DFT results

| Formula | Symmetry | Theory | Result |
|---|---|---|---|
| LiBC2O6 | I-42d | HSE06 hybrid DFT | formation enthalpy -1.66 eV atom⁻¹ |
| Ag1 F3 Ni1 | #44 | r²SCAN+U | net magnetization 0.00 μB per atom |